Calculated properties

| formula | space group | method | harmonic vibrational heat capacity per unit volume at 298 K calculated with r2SCAN [MJ/(m³·K)] |
|---|---|---|---|
| orthorhombic Gd(CN2)F | Cmcm | derived from harmonic phonons (r2SCAN, with PBEsol's Born charges) | 2.44 |